MgSiTeO6 [P-31c]; r2SCAN; r2SCAN-calculated gap in the absence of spin-orbit effects: 4.03 eV
NaAgCaCl<sub>4</sub> [Imma]; r2SCAN; r2SCAN-calculated gap in the absence of spin-orbit effects: 3.92 eV
Tl<sub>2</sub>Ca<sub>3</sub>F<sub>8</sub> [C2/m]; r2SCAN; r2SCAN-calculated gap in the absence of spin-orbit effects: 5.10 eV
RaIF [P4/nmm]; r2SCAN; r2SCAN-calculated gap in the absence of spin-orbit effects: 4.68 eV
Ag<sub>2</sub>SnSiS<sub>4</sub> [Pmn2<sub>1</sub>]; r2SCAN; r2SCAN-calculated gap in the absence of spin-orbit effects: 1.99 eV
BaY<sub>2</sub>TiN<sub>4</sub> [Cmcm]; r2SCAN; r2SCAN-calculated gap in the absence of spin-orbit effects: 1.63 eV
TlRe<sub>3</sub>Se<sub>4</sub>Cl<sub>2</sub> [P-1]; r2SCAN; r2SCAN-calculated gap in the absence of spin-orbit effects: 1.71 eV
K4OF2 [Pbam]; r2SCAN; r2SCAN-calculated gap in the absence of spin-orbit effects: 2.31 eV
RbAs [P2<sub>1</sub>2<sub>1</sub>2<sub>1</sub>]; r2SCAN; r2SCAN-calculated gap in the absence of spin-orbit effects: 0.95 eV
Na<sub>3</sub>LaP<sub>2</sub> [P-3m1]; r2SCAN; r2SCAN-calculated gap in the absence of spin-orbit effects: 1.43 eV
RbTaB2O6 [Pmn21]; r2SCAN; r2SCAN-calculated gap in the absence of spin-orbit effects: 4.13 eV
PbBiInCl<sub>6</sub> [P-31c]; r2SCAN; r2SCAN-calculated gap in the absence of spin-orbit effects: 2.46 eV
YAlO<sub>3</sub> [Cmcm]; r2SCAN; r2SCAN-calculated gap in the absence of spin-orbit effects: 4.73 eV
NaHgAuSe2 [Pccm]; r2SCAN; r2SCAN-calculated gap in the absence of spin-orbit effects: 1.51 eV
C11H10Cl2N4OZn [Fdd2]; r2SCAN; r2SCAN-calculated gap in the absence of spin-orbit effects: 3.61 eV
C13H24ClNO [P-1]; r2SCAN; r2SCAN-calculated gap in the absence of spin-orbit effects: 4.22 eV
GaAlN<sub>2</sub> [P3m1]; r2SCAN; r2SCAN-calculated gap in the absence of spin-orbit effects: 3.40 eV
AgSe [P-1]; r2SCAN; r2SCAN-calculated gap in the absence of spin-orbit effects: 0.15 eV
LaMg<sub>3</sub>P<sub>3</sub> [P6<sub>3</sub>/mmc]; r2SCAN; r2SCAN-calculated gap in the absence of spin-orbit effects: 1.15 eV
C<sub>9</sub>H<sub>18</sub>N<sub>2</sub>O<sub>3</sub>S [P-1]; r2SCAN; r2SCAN-calculated gap in the absence of spin-orbit effects: 4.61 eV
C15H22N2 [P21]; r2SCAN; r2SCAN-calculated gap in the absence of spin-orbit effects: 2.62 eV
CdSO3 [P21/c]; r2SCAN; r2SCAN-calculated gap in the absence of spin-orbit effects: 3.93 eV
LiAuF<sub>2</sub> [R-3m]; r2SCAN; r2SCAN-calculated gap in the absence of spin-orbit effects: 1.25 eV
Ca9CdO10 [C2/m]; r2SCAN; r2SCAN-calculated gap in the absence of spin-orbit effects: 4.19 eV
SrAl<sub>2</sub>B<sub>28</sub> [P1]; r2SCAN; r2SCAN-calculated gap in the absence of spin-orbit effects: 1.00 eV
C26H37ClO6SSi [P1]; r2SCAN; r2SCAN-calculated gap in the absence of spin-orbit effects: 2.67 eV
RbInOSe [Pmc2<sub>1</sub>]; r2SCAN; r2SCAN-calculated gap in the absence of spin-orbit effects: 1.94 eV
Sn2S3 [P21/m]; r2SCAN; r2SCAN-calculated gap in the absence of spin-orbit effects: 0.56 eV [lab value: Sn2S3 (Pnma): band gap = 1.1 eV (single crystal, 300 K, indirect, XPS and IPES)]
AcGaF<sub>6</sub> [R-3m]; r2SCAN; r2SCAN-calculated gap in the absence of spin-orbit effects: 7.17 eV
MgAl<sub>2</sub>(PO<sub>4</sub>)<sub>2</sub>(OH)<sub>2</sub>·8H<sub>2</sub>O [P-1]; r2SCAN; r2SCAN-calculated gap in the absence of spin-orbit effects: 5.79 eV
Sr<sub>2</sub>Ca(PO<sub>4</sub>)<sub>2</sub> [R-3m]; r2SCAN; r2SCAN-calculated gap in the absence of spin-orbit effects: 6.36 eV
AsP<sub>3</sub> [Cm]; r2SCAN; r2SCAN-calculated gap in the absence of spin-orbit effects: 0.11 eV